Computed values

compound & symmetry & system & method & remark & result \\
\hline
Si2Cl6 decomposition (Si2Cl6* → 2 SiCl3*) on Si-terminated Mo3Si(110) predosed with 3.0 CO per nm² & - & 1.35 nm² cell & rev-vdW-DF2 & this method missed its lab check on clean surfaces' barriers; DFT didn't follow the whole path; it binds differently on the clean surface; the clean surface's value is doubtful & TS energy shift, covered minus clean surface, gas-referenced 0.44 eV \\
gold (Au) & Fm-3m & in shear on (111) along [1-10], other stresses relaxed & DFT (r2SCAN) & - & interatomic distance of the Au-Au neighbours stretched most by the load at 0% strain in shear 2.917 angstrom; interatomic distance of the Au-Au neighbours stretched most by the load at 1.4% strain in shear 2.932 angstrom; interatomic distance of the Au-Au neighbours stretched most by the load at 3.5% strain in shear 2.959 angstrom; interatomic distance of the Au-Au neighbours stretched most by the load at 5.2% strain in shear 2.986 angstrom; interatomic distance of the Au-Au neighbours stretched most by the load at 6.1% strain in shear 3.002 angstrom; interatomic distance of the Au-Au neighbours stretched most by the load at 7% strain in shear 3.018 angstrom \\
reaction Ru(CH3)Cp(CO)2* → Ru(CH3)(CO)2* + (Cp)* on Ru(0001) precovered with 10.1 O per nm² & - & 1.59 nm² cell & RPBE//rev-vdW-DF2 & DFT didn't follow the whole path; the clean surface's value is doubtful; it binds differently on the clean surface & TS energy shift, covered minus clean surface, gas-referenced 2.48 eV \\
amorphous In-Zn oxide (In:Zn = 1:2) & - & O atom (neighbours Zn at 2.05 Å (which has 4 O), Zn at 2.07 Å (4 O), Zn at 2.07 Å (5 O), In at 2.16 Å (5 O)), defect-free, quenched sample 6 & HSE06 ΔSCF on r2SCAN geometries & not checked against measurements; a learned potential made the glass & O 1s core-level shift (CLS) from the mean O binding energy in the pristine film -0.27 eV \\